At the r2SCAN+U+rVV10 level, WOF$_3$ (C2/m, No. 12) shows a mean Bader charge (W) of 3.07 e, a mean Bader charge (O) of -1.04 e and a mean Bader charge (F) of -0.68 e.
According to r2SCAN+rVV10, C$_4$H$_6$Cl$_4$N$_2$Te (P-1, No. 2) has a mean Bader charge (C) of 0.53 e, a mean Bader charge (H) of 0.12 e, a mean Bader charge (N) of -1.38 e, a mean Bader charge (Te) of 1.98 e and a mean Bader charge (Cl) of -0.51 e.
At the r2SCAN+rVV10 level, C6N4S2Cl2 (P21/c) shows a mean Bader charge (C) of 0.41 e, a mean Bader charge (N) of -1.34 e, a mean Bader charge (S) of 1.60 e and a mean Bader charge (Cl) of -0.15 e.
According to r2SCAN+rVV10, Cs2LiCaI5 (Cmc21) has a mean Bader charge (Cs) of 0.82 e, a mean Bader charge (Li) of 0.89 e, a mean Bader charge (Ca) of 1.53 e and a mean Bader charge (I) of -0.81 e.
According to r2SCAN+rVV10, PbCa$_2$Cs$_3$I$_9$ (P-3m1, No. 164) has a mean Bader charge (Cs) of 0.88 e, a mean Bader charge (Ca) of 1.51 e, a mean Bader charge (Pb) of 1.04 e and a mean Bader charge (I) of -0.74 e.
According to r2SCAN+rVV10, IrBa$_6$O$_2$ (C2/c, No. 15) has a mean Bader charge (Ba) of 0.84 e, a mean Bader charge (Ir) of -2.10 e and a mean Bader charge (O) of -1.46 e.
According to r2SCAN, B$_2$TeO$_6$ (P2$_1$/c, No. 14) has a mean Bader charge (B) of 2.42 e, a mean Bader charge (Te) of 3.53 e and a mean Bader charge (O) of -1.40 e.
At the r2SCAN level, Pt$_4$RhNi$_4$ (I4/mmm, No. 139) shows a mean Bader charge (Ni) of 0.37 e, a mean Bader charge (Rh) of 0.01 e and a mean Bader charge (Pt) of -0.37 e.
According to r2SCAN+rVV10, SnS (Fddd, No. 70) has a mean Bader charge (Sn) of 1.05 e and a mean Bader charge (S) of -1.05 e.
At the r2SCAN level, Mn4CuGaC2 (P-6m2) shows a mean Bader charge (Mn) of 0.85 e, a mean Bader charge (Cu) of -0.37 e, a mean Bader charge (Ga) of -0.30 e and a mean Bader charge (C) of -1.36 e.
At the r2SCAN+U level, NiV$_2$O$_6$·4H$_2$O (C2/c, No. 15) shows a mean Bader charge (Ni) of 1.44 e, a mean Bader charge (V) of 2.31 e, a mean Bader charge (O) of -1.11 e and a mean Bader charge (H) of 0.63 e.
At the r2SCAN level, Ga$_3$CuIr$_4$Y$_2$ (P-4m2, No. 115) shows a mean Bader charge (Y) of 1.87 e, a mean Bader charge (Ir) of -1.26 e, a mean Bader charge (Cu) of 0.06 e and a mean Bader charge (Ga) of 0.42 e.